DFT results

When trisilicon tetranitride [P6₃/m] (β-Si₃N₄ structure, uniaxial compression along [2-1-10], all other stress components relaxed) is calculated with r2SCAN, the compressive true stress σ_true at 12% compressive strain is 34.5 GPa, the compressive true stress σ_true at 14% compressive strain is 38.0 GPa and the compressive true stress σ_true at 14.2% compressive strain is 38.1 GPa. We ran RPBE on carbon [Fd-3m] (under [110] uniaxial compressive stress) and found that its compressive true stress σ_true at 12% compressive strain is 191.7 GPa, its compressive true stress σ_true at 14% compressive strain is 237.5 GPa, its compressive true stress σ_true at 16% compressive strain is 288.2 GPa, its compressive true stress σ_true at 18% compressive strain is 343.5 GPa, its compressive true stress σ_true at 20% compressive strain is 399.1 GPa and its compressive true stress σ_true at 22% compressive strain is 435.6 GPa. We ran PBEsol on carborundum [P6₃mc] (4H, uniaxial compressive stress along [0001]) (remark: the structure may change to another form before the highest stress; past the first instability in r2SCAN) and found that its compressive true stress σ_true at 23% compressive strain is 85.6 GPa, its compressive true stress σ_true at 23.5% compressive strain is 85.7 GPa, its compressive true stress σ_true at 24% compressive strain is 85.4 GPa, its compressive true stress σ_true at 26% compressive strain is 87.2 GPa, its compressive true stress σ_true at 28% compressive strain is 89.1 GPa and its compressive true stress σ_true at 30% compressive strain is 91.4 GPa. We ran RPBE on SiO2 [P3121] (α-quartz structure, in compression along [0001], other stresses relaxed) and found that its compressive true stress σ_true at 12% compressive strain is 10.4 GPa.